DFT results

wurtzite gallium nitride, complex formed by a phosphorus atom occupying a nitrogen lattice site and the beryllium interstitial, charge +1, spin 1/2, about Cs symmetry, nucleus: Ga with 4 N at 1.93 to 2.02 Å, 3.74 Å from the atom with the most spin, mean of 2 alike by PBEsol on HSE06 geometries (remark: this charge is never the stable one; the isotropic part lacks core polarization) => isotropic ⁶⁹Ga hyperfine coupling a 79.6 MHz, axial ⁶⁹Ga hyperfine coupling b (A∥ = a + 2b) 1.85 MHz
monoclinic gallium oxide, complex formed by a magnesium atom occupying a gallium lattice site and a silicon atom occupying a gallium lattice site, charge +1, spin 1/2, on the Ga site with 4 O at a mean 1.84 Å and the Ga site with 6 O at a mean 2.00 Å, about C1 symmetry, nucleus: Ga with 6 O at 1.94 to 2.09 Å, 2.09 Å from the atom with the most spin by DFT-HSE06 (remark: the isotropic part lacks core polarization) => isotropic ⁶⁹Ga hyperfine coupling a -43.9 MHz, axial ⁶⁹Ga hyperfine coupling b (A∥ = a + 2b) -0.44 MHz